Within r2SCAN+U, NaNi2CoO6 (space group C2/m) is found to have a field gradient Vzz (Na) of -0.84 ×10²¹ V/m², a field gradient's asymmetry (Na) of 0.08, a quadrupole coupling size (Na) of 2.12 MHz, a highest NQR line (Na) of 1.06 MHz, a field gradient Vzz (Ni) of -1.07 ×10²¹ V/m² and a field gradient's asymmetry (Ni) of 0.45.
Within DFT-r2SCAN, Sm2ReC2 (space group Pnma) is found to have a field gradient Vzz (Re) of -42.6 ×10²¹ V/m², a field gradient's asymmetry (Re) of 0.88, a quadrupole coupling size (Re) of 1999 MHz and a highest NQR line (Re) of 540 MHz.
Within DFT-r2SCAN, orthorhombic Sn₃Mg₅Sr (space group Cmcm, orthorhombic) is found to have a field gradient Vzz (Sr) of 3.97 ×10²¹ V/m², a field gradient's asymmetry (Sr) of 0.20, a quadrupole coupling size (Sr) of 29.3 MHz and a highest NQR line (Sr) of 4.86 MHz.
LiCu6Al6 (space group Immm) was studied in DFT-r2SCAN, where its field gradient Vzz (Li) equals 0.01 ×10²¹ V/m².
monoclinic FeMgCaNaSi₄O₁₂ (space group C2, monoclinic) was studied in r2SCAN+U, where its field gradient Vzz (Fe) equals -2.69 ×10²¹ V/m² and its field gradient's asymmetry (Fe) equals 0.28.
Within r2SCAN+U, LaCoB5O10 (space group P21/c) is found to have a field gradient Vzz (La) of -16.2 ×10²¹ V/m², a field gradient's asymmetry (La) of 0.34, a quadrupole coupling size (La) of 80.7 MHz, a highest NQR line (La) of 17.1 MHz, a field gradient Vzz (Co) of 7.31 ×10²¹ V/m² and a field gradient's asymmetry (Co) of 0.92.
cubic Mg₂₃Gd₆C (space group Fm-3m, cubic) was studied in DFT-r2SCAN, where its field gradient Vzz (Gd) equals -7.36 ×10²¹ V/m², its field gradient's asymmetry (Gd) equals 0.01, its quadrupole coupling size (Gd) equals 226 MHz, its highest NQR line (Gd) equals 113 MHz, its field gradient Vzz (C) equals -0.07 ×10²¹ V/m² and its field gradient's asymmetry (C) equals 0.00.
Within DFT-r2SCAN, orthorhombic MgB (space group Fmmm, orthorhombic) is found to have a field gradient Vzz (Mg) of -0.39 ×10²¹ V/m², a field gradient's asymmetry (Mg) of 0.32, a quadrupole coupling size (Mg) of 1.90 MHz, a highest NQR line (Mg) of 0.559 MHz, a field gradient Vzz (B) of 1.68 ×10²¹ V/m² and a field gradient's asymmetry (B) of 0.03.